With optB88-vdW//rev-vdW-DF2, we obtain for N$_{2}$H$_{4}$(ads) → 2 NH$_{2}$(ads) on Rh(211) with 5.6 preadsorbed Cl atoms per nm² (periodic surface cell of 1.07 square nanometres) (remark: the same calculation in rev-vdW-DF2 missed its lab check on clean surfaces' barriers; any barrier to entering the layer is left out) a saddle-point energy with respect to the gaseous reactant of -1.14 eV.
With RPBE//rev-vdW-DF2, we obtain for H abstraction from HCOOH* forming HCOO* and H* on Ir(111) functionalized with 1.9 acac per nm² (1.61 nm² cell, acac: acetylacetonate) (remark: any barrier to entering the layer is left out) a saddle-point energy with respect to the gaseous reactant of 0.27 eV.
Calculations on the reaction Ru(cymene)(tmm)* → Ru(tmm)* + cymene* on Ru(0001) precovered with 3.8 NH per nm² (1.59 nm² cell, cymene: p-cymene, tmm: trimethylenemethane) with optB88-vdW//rev-vdW-DF2 (remark: the same calculation in rev-vdW-DF2 missed its lab check on clean surfaces' barriers; the path may rise further; any barrier to entering the layer is left out; only an estimate, as no saddle converged) yield a saddle-point energy with respect to the gaseous reactant of 0.23 eV.